Simulation summary

Co2AgCu (R-3m) (↑↓↑↓ spin order) was studied in DFT-PBEsol, where its density of states within about 0.4 eV of the Fermi level equals 1.563 states/eV per atom and its largest spin moment on one atom equals 1.202 μB. BaPdSb2 (Cmcm) was studied in DFT-HSE06, where its formation energy equals -0.9 eV per atom. K4NiO4 (C2/m) (AFM stacking of FM (001) layers) was studied in DFT-PBEsol, where its density of states within about 0.4 eV of the Fermi level equals 0.648 states/eV per atom, its largest spin moment on one atom equals 0.883 μB and its energy relative to the ferromagnetic start equals 9.99 meV per Ni atom. Within r²SCAN+D3(BJ), B3N2P (Fmm2) is found to have a hole mass (harmonic mean over directions) of 0.423 m_e. Ag2CuS2 (P21/c) (at 4 GPa) was studied in DFT-PBEsol, where its density of states within about 0.2 eV of the Fermi level equals 0.373 states/eV per atom. B2Al4P3Sb3 (P-4m2) was studied in DFT-r2SCAN, where its formation energy equals -0.1 eV per atom. MgSc2SnO (P4/mmm) was studied in DFT-PBEsol, where its computed band gap equals 0.0 eV. C3H12GaN (R3m) (at 8 GPa) was studied in rVV10 (remark: doubtful), where its electron effective mass equals 1.59 electron masses. GeC (P63/mmc) (-3.6% uniaxial strain along [0001]) was studied in r²SCAN+rVV10, where its energy relative to the unstrained cell equals 2.466 meV/atom and its uniaxial stress, positive in tension equals -1.297 GPa. Within DFT-r2SCAN, MgRh6Pt (C2/m) (at 2.5 GPa) is found to have a density of states within about 0.2 eV of the Fermi level of 1.098 states/eV per atom. Measurements on ZnSe (zincblende, F-43m) find a hole mass of 0.6 m_e. Within MGGAC, wurtzite ZnSe is found to have a hole mass (harmonic mean over directions) of 0.394 m_e. Experimentally, MnSi (P213) has a saturation moment per atom of 0.2 μB (below Curie temperature). B20 MnSi was studied in DFT-r2SCAN, where its magnetic moment equals 1.0 μB per atom. Within PBEsol+SOC, VInSbF6 (P3) (uud spin arrangement) is found to have a magnetic moment of 0.1 μB per atom. Ti4GaSiC2 (P-6m2) (in the Ti4CdSiC2 lattice) was studied in HISS, where its computed band gap equals 0.0 eV. Within PET-MAD-S 1.6 (machine-learned potential), SnPb4SeTe4 (I4/mmm) is found to have a bulk modulus of 40 GPa. In experiments on FeIn2S4 (indite, Fd-3m), the density is 4.67 g/cm³ (calculated from X-ray cell). FeIn2S4 (I-4) was studied in DFT-PBEsol, where its lattice constant a equals 5.445 Å, its lattice constant c equals 11.00 Å, its density equals 4.212 g/cm³ and its mean distance to the nearest neighbour equals 2.339 Å.